Calculated properties

We ran DFT-r2SCAN on HoRhBi in P-62m (remark: 4f moments left out) and found that its net magnetic moment is 0.0 μB/atom.